DFT results

According to VASP (PBEsol with hybrid band edges), a 4H-SiC sample with 10^20.2 aluminum impurity atoms per cubic centimeter, grown at an anion share of 0.8 and a temperature of 2100 °C has a log10 of the hole concentration in cm⁻³ of 17.71 and a chemical-potential supersaturation of -0.00436 eV.